Calculated properties

With transition-state theory on r2SCAN+rVV10, we obtain for an isolated Ru adatom on Ru(0001) with in-surface Mo at a concentration of 1/4 ML (remark: not checked against measurements; the added element's arrangement is assumed) a rate constant k$_{hop}$(25 °C) per path, easiest direction of 48000 s⁻¹, a rate constant k$_{hop}$(100 °C) per path, easiest direction of 1.9e+06 s⁻¹, a rate constant k$_{hop}$(250 °C) per path, easiest direction of 1.2e+08 s⁻¹ and a rate constant k$_{hop}$(400 °C) per path, easiest direction of 1.2e+09 s⁻¹.

Calculations on a single Mo adatom on Co(0001) with 0.25 ML Pd substituted into the top layer with transition-state theory on RPBE (remark: not checked against measurements; functionals disagree on its spin; the added element's arrangement is assumed) yield a rate constant k$_{hop}$(25 °C) per path, easiest direction of 0.0081 s⁻¹, a rate constant k$_{hop}$(100 °C) per path, easiest direction of 8.4 s⁻¹, a rate constant k$_{hop}$(250 °C) per path, easiest direction of 23000 s⁻¹ and a rate constant k$_{hop}$(400 °C) per path, easiest direction of 1.9e+06 s⁻¹.

With transition-state theory on PBEsol with r2SCAN+rVV10's prefactor, we obtain for a single Ir adatom on Cu(111) (remark: the same calculation in r2SCAN+rVV10 missed its lab check on barriers) a rate constant k$_{hop}$(25 °C) per path, easiest direction of 5e+10 s⁻¹.

Calculations on a single Ru adatom on monolayer h-BN with transition-state theory on PBEsol with r2SCAN+rVV10's prefactor (remark: the same calculation in r2SCAN+rVV10 missed its lab check on barriers) yield a rate constant k$_{hop}$(25 °C) per path, easiest direction of 13000 s⁻¹, a rate constant k$_{hop}$(100 °C) per path, easiest direction of 630000 s⁻¹, a rate constant k$_{hop}$(250 °C) per path, easiest direction of 5.3e+07 s⁻¹ and a rate constant k$_{hop}$(400 °C) per path, easiest direction of 6.1e+08 s⁻¹.

With transition-state theory on PBEsol with r2SCAN+rVV10's prefactor, we obtain for a single Cu adatom on W(110) with 0.25 ML Ir substituted into the top layer (remark: not checked against measurements; the added element's arrangement is assumed) a rate constant k$_{hop}$(25 °C) per path, easiest direction of 230000 s⁻¹, a rate constant k$_{hop}$(100 °C) per path, easiest direction of 5.5e+06 s⁻¹, a rate constant k$_{hop}$(250 °C) per path, easiest direction of 2.1e+08 s⁻¹ and a rate constant k$_{hop}$(400 °C) per path, easiest direction of 1.6e+09 s⁻¹.

With transition-state theory on r2SCAN+rVV10 with PBEsol's prefactor, we obtain for an individual Ru atom on the (111) surface of Pd (remark: this method missed its lab check on barriers; the slab's magnetism may be an artefact) a rate constant k$_{hop}$(25 °C) per path, easiest direction of 3.1e+10 s⁻¹ and a rate constant k$_{hop}$(100 °C) per path, easiest direction of 7.5e+10 s⁻¹.

Calculations on an isolated Mo adatom on Ir(111) under 3% biaxial tensile strain with transition-state theory on r2SCAN+rVV10 (remark: not checked against measurements; the program warned about an electronic state) yield a rate constant k$_{hop}$(25 °C) per path, easiest direction of 79 s⁻¹, a rate constant k$_{hop}$(100 °C) per path, easiest direction of 11000 s⁻¹, a rate constant k$_{hop}$(250 °C) per path, easiest direction of 3e+06 s⁻¹ and a rate constant k$_{hop}$(400 °C) per path, easiest direction of 6.9e+07 s⁻¹.

Calculations on an individual Cl atom on the (111) surface of Pt with transition-state theory on RPBE with r2SCAN+rVV10's prefactor (remark: the same calculation in r2SCAN+rVV10 missed its lab check on barriers; only a scale, as the barrier is under 3 kT) yield a rate constant k$_{hop}$(400 °C) per path, easiest direction of 6.1e+11 s⁻¹.

Calculations on a single F atom adsorbed on the pristine β-Mo$_2$N(001) surface with transition-state theory on r2SCAN+rVV10 with rev-vdW-DF2's prefactor (remark: this method missed its lab check on barriers; the slab's magnetism may be an artefact) yield a rate constant k$_{hop}$(25 °C) per path, easiest direction of 3.5e+06 s⁻¹, a rate constant k$_{hop}$(100 °C) per path, easiest direction of 5.7e+07 s⁻¹, a rate constant k$_{hop}$(250 °C) per path, easiest direction of 1.4e+09 s⁻¹ and a rate constant k$_{hop}$(400 °C) per path, easiest direction of 8e+09 s⁻¹.

With transition-state theory on HSE06//r2SCAN+rVV10 with r2SCAN+rVV10's prefactor, we obtain for a single C adatom on bare MgO(100) (remark: the same calculation in r2SCAN+rVV10 missed its lab check on barriers; assumes that the spin changes freely along the path) a rate constant k$_{hop}$(25 °C) per path, easiest direction of 2.5e-13 s⁻¹, a rate constant k$_{hop}$(100 °C) per path, easiest direction of 2.6e-08 s⁻¹, a rate constant k$_{hop}$(250 °C) per path, easiest direction of 0.014 s⁻¹ and a rate constant k$_{hop}$(400 °C) per path, easiest direction of 21 s⁻¹.

Calculations on a single Ru adatom on TiN(111), with a full layer of O in the places of the next N with transition-state theory on r2SCAN+rVV10 (remark: this method missed its lab check on barriers; an idealized termination) yield a rate constant k$_{hop}$(25 °C) per path, easiest direction of 2.5 s⁻¹, a rate constant k$_{hop}$(100 °C) per path, easiest direction of 730 s⁻¹, a rate constant k$_{hop}$(250 °C) per path, easiest direction of 460000 s⁻¹ and a rate constant k$_{hop}$(400 °C) per path, easiest direction of 1.6e+07 s⁻¹.

With transition-state theory on r2SCAN+rVV10, we obtain for W/graphene (single adatom) (remark: this method missed its lab check on barriers; functionals disagree on its spin; only a scale, as the barrier is under 3 kT) a rate constant k$_{hop}$(25 °C) per path, easiest direction of 5.1e+11 s⁻¹, a rate constant k$_{hop}$(100 °C) per path, easiest direction of 5.4e+11 s⁻¹, a rate constant k$_{hop}$(250 °C) per path, easiest direction of 5.7e+11 s⁻¹ and a rate constant k$_{hop}$(400 °C) per path, easiest direction of 5.9e+11 s⁻¹.